[r2SCANh] LiCa₆Cu₅BiP₅ (#189): mass density = 4.36 g/cm^3, decomposition energy ΔE_d (compound minus competing phases) = 61 meV atom⁻¹
[r2SCAN] Mg₃Cr₂O₉ (#63): mass density = 2.76 g/cm^3, energy of cohesion = 5.04 eV atom⁻¹
[r2SCAN] Si₄B₄O₇N₄H₂ (#5): mass density = 2.12 g/cm^3, decomposition energy ΔE_d (compound minus competing phases) = 14 meV atom⁻¹, energy of cohesion = 6.17 eV atom⁻¹
[r2SCAN] HfIn (#63): mass density = 11.14 g/cm^3, decomposition energy ΔE_d (compound minus competing phases) = 59 meV atom⁻¹, energy of cohesion = 4.61 eV atom⁻¹, DOS at the Fermi level = 0.59 per eV per atom
[r2SCAN+rVV10] Rh₃IrIn₄ (#229): mass density = 12.17 g/cm^3, energy of cohesion = 4.86 eV atom⁻¹, DOS at the Fermi level = 0.492 per eV per atom
[r2SCAN] Cu5MnSe4 (Imma): mass density = 6.18 g/cm^3, decomposition energy ΔE_d (compound minus competing phases) = 28 meV atom⁻¹, energy of cohesion = 3.58 eV atom⁻¹, DOS at the Fermi level = 0.49 per eV per atom
[r2SCAN] ScHfTaNbC4 (P2/m): mass density = 9.64 g/cm^3, decomposition energy ΔE_d (compound minus competing phases) = -5 meV atom⁻¹, energy of cohesion = 7.77 eV atom⁻¹, DOS at the Fermi level = 0.20 per eV per atom
[r2SCAN+U] Lu₂Ni₂O₇ (#74): mass density = 8.47 g/cm^3, decomposition energy ΔE_d (compound minus competing phases) = 98 meV atom⁻¹